## ferric bromide (FeBr3) (R-3c)
r2SCAN with spin-orbit coupling, self-consistent results
K (self-consistent r2SCAN+SOC): -0.33 MJ/m³
magnetocrystalline anisotropy energy per magnetic site in r2SCAN with self-consistent spin-orbit coupling: -0.209 meV

## Li4CuFe3O8 (R-3m)
r2SCAN+U results
heat of formation: -1.77 eV/atom

## ordered Hf0.5Ti0.5O2 (I4_1/amd)
DD-r2SCANH with spin-orbit coupling results
theoretical band gap: 6.10 eV
experiment: Hf0.5Ti0.5O2 (orthorhombic, Pbcn): optical gap 3.42 eV (nanostructure, nanocrystalline sputtered film, allowed indirect transition, optical transmission)

## MnMgRb2F6 (P4/mmm)
r2SCAN+U results
net magnetization: 0.00 μ_B/atom

## MnLi2OS (Imma)
a test of r2SCAN's magnetic order (no splitting calculated) results
mean AM spin splitting at the HSE06 level: 0.000 eV

## Co2Cs3O5 (P1)
r2SCAN+U results
maximum local magnetic moment: 2.89 μB
saturation magnetization: 0.06 T
E(lowest non-FM order) − E(FM): -242 meV per magnetic atom

## HfCrRbF7 (Cmcm)
r2SCAN+U results
heat of formation: -3.50 eV/atom

## Si2NCl5 (P-1)
r2SCAN+D4 results
heat of formation: -1.43 eV/atom